With r2SCAN+rVV10, we obtain for one chlorine atom on suspended graphene containing a single carbon vacancy (remark: barely checked against measurements) an energy of the most stable site referenced to the pristine-sheet adatom of -2.04 eV. With HSE06-D3(BJ) on r2SCAN+rVV10 geometries, we obtain for an isolated silicon atom on freestanding graphene with a one-ring, six-atom nanopore whose 6 rim carbons are replaced by nitrogen (remark: barely checked against measurements) an energy of the most stable site referenced to the pristine-sheet adatom of -4.47 eV.